Calculated properties

| formula | system | method | remark | removal energy (at the easiest site found, with any ligands taken from the surface) [eV] |
|---|---|---|---|---|
| Si(111), with one F on each top Si atom, after adsorbing 5.2 F per nm² | removal of one surface atom as SiF3(g), 1.15 nm² cell | r2SCAN+rVV10 | not checked against measurements; a rebuilt layer, which a real surface needn't reach; an upper bound | 3.18 |